DFT results

GaAs [F-43m], Ga-site Ni at the As core of the vacancy-type Frank partial dislocation, b = 1/3⟨111⟩, ξ = ⟨110⟩, SF plane (111), best core geometry from the search, supercell length 16.0 Å per defect along the line by r²SCAN => shortest bond length of Ni at the dislocation core in the -1 charge state 2.28 Å, Löwdin Q(Ni), core site, charge state -1 0.58 e, distance from the dislocation core center to the most stable site, q = -1 1.8 Å, excess Voronoi cell volume in the defect-free core at its preferred segregation site (charge state -1) 2.6 %
Fe [Im-3m], Ni solute substituting for Fe at the screw dislocation with Burgers vector 1/2⟨111⟩, slip vector 1/2⟨111⟩, line sense along ⟨111⟩, one defect per 7.4 Å of dislocation length by RPBE => nearest-neighbor distance of Ni at the dislocation core 2.46 Å, Löwdin Q(Ni), core site 0.25 e, core-centre distance of the minimum-energy site 1.1 Å, excess Voronoi volume of its most stable site in the clean dislocation core 4.6 %
Ni interstitial in hydrogenated amorphous silicon carbonitride (a-SiCN:H, 21 at.% H), charge state +2, ground-state site in each structural model, averaged over models by r²SCAN (remark: this method missed its lab check; the glass is a bond-switching model; the guest binds to a flaw of the glass in some cells) => shortest Ni–X distance (X = any atom) 1.84 Å
InP [F-43m], Ni_In at the In core of the Lomer edge dislocation, Burgers vector 1/2⟨110⟩, line along ⟨110⟩, glide plane (001), core structure: 5/7 ring, one defect per 16.7 Å of line by r²SCAN (remark: the crystal between the cell's cores is strongly sheared) => nearest-neighbour distance of Ni in the bulk, charge state -1 2.32 Å, Lowdin charge of Ni, bulk defect in charge state -1 0.86 e, Hirshfeld moment on the Ni atom in the bulk crystal (q = -1) 1.29 μ_B
SiC [P63mc], interstitial Ni at the C core of the Frank partial of vacancy type, 4H polytype, Burgers vector 1/4[0001], line along ⟨11-20⟩, fault plane (0001), lowest core structure found, one defect per 12.3 Å of line by r²SCAN => nearest-neighbour distance of Ni in the bulk, charge state 0 1.98 Å, Lowdin charge of Ni, bulk defect in charge state 0 0.68 e, relaxation volume in the bulk, charge state 0 8.6 Å³
an extra Ni atom in amorphous La2Si2O7, charge +1, mean over cells' lowest sites by r²SCAN (remark: this method missed its lab check; a learned potential made the glass) => shortest Ni–X distance (X = any atom) 1.85 Å
Ni atom inserted into amorphous GeS2, charge state 0, ground-state site in each structural model, averaged over models by r²SCAN (remark: this method missed its lab check; a learned potential made the glass; the guest binds to a flaw of the glass in some cells) => shortest Ni–X distance (X = any atom) 2.23 Å